When the (110) surface of zinc-blende HgSe in F-43m (4.3 Å film) is calculated with r2SCAN, the mean distance to the closest neighbouring atom is 2.591 Å, the geometric slab thickness excluding atomic radii is 2.622 Å and the separation of the closest pair of atoms is 2.591 Å. We ran PBE on the (101) surface of CuO in P42/mmc (7.7 Å film) and found that its mean distance to the closest neighbouring atom is 1.877 Å, its geometric slab thickness excluding atomic radii is 6.165 Å and its separation of the closest pair of atoms is 1.838 Å. When the (001) surface of Cu4TiS4 in I-42m (5.2 Å film) is calculated with PBEsol, the mean distance to the closest neighbouring atom is 2.192 Å, the geometric slab thickness excluding atomic radii is 2.927 Å and the separation of the closest pair of atoms is 2.112 Å. We ran PBEsol on the (11-20) facet of Mg<sub>3</sub>ZnO<sub>4</sub> in R-3m (7.5-Å-thick slab) and found that its mean distance to the closest neighbouring atom is 2.034 Å, its geometric slab thickness excluding atomic radii is 5.925 Å and its separation of the closest pair of atoms is 1.982 Å. We ran PBE on the (11-20) facet of GaAlP<sub>2</sub> in P3m1 (3.9-Å-thick slab) and found that its mean distance to the closest neighbouring atom is 2.306 Å, its geometric slab thickness excluding atomic radii is 2.295 Å and its separation of the closest pair of atoms is 2.305 Å. When the (010) facet of Ga<sub>2</sub>AlAs<sub>3</sub> in Imm2 (12.2-Å-thick slab) is calculated with PBE, the mean distance to the closest neighbouring atom is 2.478 Å, the geometric slab thickness excluding atomic radii is 10.64 Å and the separation of the closest pair of atoms is 2.465 Å. When the (0001) surface of hexagonal WSi2 in P6222 (8.9 Å film) is calculated with PBE, the mean distance to the closest neighbouring atom is 2.498 Å, the geometric slab thickness excluding atomic radii is 6.780 Å and the separation of the closest pair of atoms is 2.437 Å. When the (10-10) surface of LiC6 in P6/mmm (7.5 Å film) is calculated with PBEsol, the mean distance to the closest neighbouring atom is 1.488 Å, the geometric slab thickness excluding atomic radii is 6.112 Å and the separation of the closest pair of atoms is 1.293 Å. We ran PBEsol on the (0001) facet of lutecium in P6<sub>3</sub>/mmc (13.4-Å-thick slab) and found that its mean distance to the closest neighbouring atom is 3.310 Å, its geometric slab thickness excluding atomic radii is 10.65 Å and its separation of the closest pair of atoms is 3.300 Å. We ran PBEsol on the (10-10) facet of zirconium mononitride in P6<sub>3</sub>/mmc (8.2-Å-thick slab) and found that its mean distance to the closest neighbouring atom is 2.229 Å, its geometric slab thickness excluding atomic radii is 6.692 Å and its separation of the closest pair of atoms is 2.168 Å. We ran PBE on a sheet of HfNb<sub>3</sub>S<sub>8</sub> and found that its mean distance to the closest neighbouring atom is 2.493 Å, its z<sub>max</sub> − z<sub>min</sub> of the atomic positions is 3.172 Å, its cell length a is 6.778 Å, its Hf–neighbour distance averaged over the 6 closest atoms is 2.548 Å and its Nb–neighbour distance averaged over the 6 closest atoms is 2.494 Å. We ran PBE on the (001) facet of CoAl<sub>6</sub> in C2/m (12.7-Å-thick slab) and found that its mean distance to the closest neighbouring atom is 2.596 Å, its geometric slab thickness excluding atomic radii is 11.83 Å and its separation of the closest pair of atoms is 2.506 Å.